Within DFT (r2SCAN), Bi1 O2 Zr2 in I4/mmm is found to have a density of 8.63 g/cm³, an energy above competing phases of 67 meV/atom, a cohesive energy of 6.24 eV/atom and a states at Fermi level of 0.30 per eV per atom.